First-principles data

HfO2(001) (monoclinic, clean surface), surface O atom (bonded to Hf, and to C of the adsorbate; 0.4 Å above the adsorbate-free surface's top heavy atom) beside reacted acetic acid (split into C2H3O (on Hf and O) and OH (on Hf)), coverage 0.95 per nm²
functional: r2SCAN+rVV10
remark: the surface is metastable, as it has a lower form; other products may be lower
bond length d(O-Hf): 2.08 Å
O–C bond length to the adsorbate: 1.28 Å

(101) face of alpha-cristobalite SiO2 carrying 4.9 hydroxyls per square nanometre as single silanols, O atom (in Cl3H2HfO2Y; bonded to Hf and Y) of the adsorbed product of the step Y-O-H* + HfCl4 → Y-O-HfCl3* + HCl (earlier: YCp3 binds at O-H and loses Cp as CpH, then H2O replaces the grafted group's Cp with OH, releasing CpH (twice)), coverage 0.61 per nm²
functional: r2SCAN+rVV10
remark: one OH had gained or lost an atom beforehand, which the equation doesn't show; the product may have lower forms
bond length d(O-Hf): 1.83 Å
bond length d(O-Y): 2.17 Å
Δz above the uppermost heavy atom of the adsorbate-free surface: 2.6 Å